Calculated properties

Crystal, Symmetry, Method, Remark, Result
ordered In₀.₅Al₀.₂₅Ga₀.₂₅P₀.₂₅As₀.₇₅, Pmm2, DFT-HSE06, doubtful: it includes the strain energy of another functional's geometry, mixing enthalpy with respect to Pmm2 In₂Ga₂PAs₃ and Pmm2 In₂Al₂PAs₃ 3.754 meV/atom
RuCoSi₂, P4/mmm, MACE-MPA-0 (machine-learned potential), -, shear modulus (VRH average) 88.17 GPa; VRH Young's modulus 238.0 GPa; elastic constant C11 392.5 GPa; elastic constant C12 190.6 GPa; elastic constant C13 195.4 GPa; elastic constant C33 429.4 GPa